Computed values

compound & space group & system & method & remark & result & observed \\
\hline
ScAgCr2O8 & I-4m2 & at 8 GPa & PBEsol & - & electron band mass 1.22 m₀ & - \\
K2AgAuSe2 (potassium silver gold selenide) & P-6m2 & - & r2SCAN & - & B_0 34 GPa & - \\
Sn2CdTe3 (tin cadmium telluride) & C2/c & - & r2SCAN & - & D(E) averaged from about 0.4 eV below to about 0.4 eV above E_F 0.142 states/eV per atom & - \\
Mg2ZrTiO6 (magnesium zirconium titanium oxide) & R3 & - & HSEsol & - & E_onset (α = 10 μm⁻¹) 5.393 eV; R at 589 nm 11.80 %; refractive index n (λ = 589 nm) 2.047; extinction coefficient at 589 nm 0.000; refractive index n (λ = 193 nm) 2.179; extinction coefficient at 193 nm 0.850 & - \\
Ru-Ni-Pd compound Ru4Ni2Pd3 & Immm & - & PBEsol+DMFT & - & calculated energy band gap 0.00 eV & - \\
CH3N3O2Se & P-1 & - & HSE06+D3 & - & maximum first-shell C–neighbour separation r_max 1.089 angstrom & - \\
vanadium(II) sulfide (VS) & Fm-3m & - & PBEsol & not the ground state & formation enthalpy -0.63 eV per atom & VS (phase not stated): formation enthalpy = -188 kJ/mol (298 K) \\
Ga4Se3S & P3m1 & - & PET-OMat-S+D3(BJ) (machine-learned potential) & - & formation enthalpy -0.59 eV per atom & - \\
L21 GaCo2V & - & - & r2SCAN & - & D(E) averaged from about 0.2 eV below to about 0.2 eV above E_F 0.294 states/eV per atom; average electron speed at the Fermi level 3.344 10⁵ m/s; spin polarization near the Fermi level 95.82 %; Hill shear modulus 108.1 GPa; Hill-averaged Young's modulus 277.0 GPa; elastic stiffness constant C11 299.4 GPa & - \\
Co-Ni-Al compound CoNiAl2 & P4/mmm & - & LDA+SOC & - & D(E) averaged from about 0.2 eV below to about 0.2 eV above E_F 0.584 states/eV per atom & - \\
Hf2Cu2AlSiAs2 & P-4m2 & - & PBEsol & - & B_0 135 GPa & - \\
Pd5CuP (palladium copper phosphide) & P4/mmm & - & r2SCAN & - & formation enthalpy -0.33 eV per atom & - \\